DFT results

Zn2Sn2Sb3P in C2 by HSE06+SOC => Seebeck coefficient α at 300 K without doping -232 μV K⁻¹, Seebeck coefficient α at 600 K without doping -158 μV K⁻¹, Seebeck coefficient α at 900 K without doping -124 μV K⁻¹
Cs2PdI2Cl4 in I4/mmm by r2SCAN+SOC (remark: The undoped crystal's own electrons and holes change the coefficient by 10 μV/K or more up to 10¹⁸ per cm³ at 600 K and up to 10¹⁹ at 900 K, and the second set's often at heavier doping and lower temperature too. Those values, of which some even have their sign reversed, hang on the gap, and on giving electrons and holes the same relaxation time. r2SCAN usually makes a gap too narrow. HSE06 gives these bands a gap of 1.30 eV) => Seebeck coefficient α at 600 K without doping -567 μV K⁻¹, Seebeck coefficient α at 900 K without doping -424 μV K⁻¹
Ba2SnSbP in P21/m by HSE06+SOC => Seebeck coefficient α at 300 K without doping -230 μV K⁻¹, Seebeck coefficient α at 600 K without doping -143 μV K⁻¹, Seebeck coefficient α at 900 K without doping -120 μV K⁻¹
AgGaGeSe4 in I-4 by r2SCAN+SOC => undoped a-axis Seebeck coefficient at 900 K -676 μV K⁻¹, thermopower S (undoped, c direction, 900 K) -651 μV K⁻¹
silver gallate (AgGaO2) in Pna21 by r2SCAN+SOC (remark: The undoped crystal's own electrons and holes change the coefficient by 10 μV/K or more up to 10¹⁹ per cm³ at 600 K and up to 10²⁰ at 900 K, and the second set's often at heavier doping and lower temperature too. Those values, of which some even have their sign reversed, hang on the gap, and on giving electrons and holes the same relaxation time. r2SCAN usually makes a gap too narrow. HSE06 gives these bands a gap of 1.78 eV; The holes are so heavy that they may hop rather than move in bands, which the calculation assumes) => Seebeck coefficient α at 600 K without doping -458 μV K⁻¹, Seebeck coefficient α at 900 K without doping -305 μV K⁻¹
D022 niobium trialuminide by HSE06+SOC => Seebeck coefficient α at 300 K without doping -6 μV K⁻¹, Seebeck coefficient α at 600 K without doping 8 μV K⁻¹, Seebeck coefficient α at 900 K without doping 15 μV K⁻¹
SbAsTe3 in C2/m by HSE06+SOC => intrinsic S(300 K) along the σ_max axis -220 μV K⁻¹, intrinsic S(600 K) along the σ_max axis -231 μV K⁻¹, intrinsic S(900 K) along the σ_max axis -194 μV K⁻¹, undoped Seebeck coefficient along the second-best conducting direction at 300 K 552 μV K⁻¹, undoped Seebeck coefficient along the second-best conducting direction at 600 K 104 μV K⁻¹, undoped Seebeck coefficient along the second-best conducting direction at 900 K -50 μV K⁻¹
orthorhombic copper zinc silicon selenide by r2SCAN+SOC (remark: The undoped crystal's own electrons and holes change the coefficient by 10 μV/K or more up to 10¹⁸ per cm³ at 900 K, and the second set's often at heavier doping and lower temperature too. Those values hang on the gap, and on giving electrons and holes the same relaxation time. r2SCAN usually makes a gap too narrow. HSE06 gives these bands a gap of 1.64 eV) => undoped a-axis Seebeck coefficient at 600 K -374 μV K⁻¹, undoped a-axis Seebeck coefficient at 900 K -297 μV K⁻¹, undoped b-axis Seebeck coefficient at 600 K -691 μV K⁻¹, undoped b-axis Seebeck coefficient at 900 K -476 μV K⁻¹, thermopower S (undoped, c direction, 600 K) -651 μV K⁻¹, thermopower S (undoped, c direction, 900 K) -428 μV K⁻¹
As2Te2Se in R-3m by HSE06+SOC => Seebeck coefficient α at 600 K without doping -159 μV K⁻¹, Seebeck coefficient α at 900 K without doping -105 μV K⁻¹
Y2ScIn3Te6 in C2/m by r2SCAN+SOC (remark: The undoped crystal's own electrons and holes change the coefficient by 10 μV/K or more up to 10¹⁹ per cm³ at 300 K, up to 10¹⁹ at 600 K and up to 10²⁰ at 900 K, and the second set's often at heavier doping and lower temperature too. Those values, of which some even have their sign reversed, hang on the overlap, and on giving electrons and holes the same relaxation time. r2SCAN can close a real gap. HSE06 gives these bands no gap) => intrinsic S(300 K) along the σ_max axis -1 μV K⁻¹, intrinsic S(600 K) along the σ_max axis 51 μV K⁻¹, intrinsic S(900 K) along the σ_max axis 70 μV K⁻¹, undoped Seebeck coefficient along the second-best conducting direction at 300 K -40 μV K⁻¹, undoped Seebeck coefficient along the second-best conducting direction at 600 K -49 μV K⁻¹, undoped Seebeck coefficient along the second-best conducting direction at 900 K -36 μV K⁻¹
SmAlGe in I41md by HSE => undoped a-axis Seebeck coefficient at 300 K -1 μV K⁻¹, undoped a-axis Seebeck coefficient at 600 K 5 μV K⁻¹, undoped a-axis Seebeck coefficient at 900 K 6 μV K⁻¹, thermopower S (undoped, c direction, 300 K) -5 μV K⁻¹, thermopower S (undoped, c direction, 600 K) 16 μV K⁻¹, thermopower S (undoped, c direction, 900 K) 18 μV K⁻¹
BaSc2S4 in Pnma by r2SCAN+SOC => Seebeck coefficient α at 900 K without doping -306 μV K⁻¹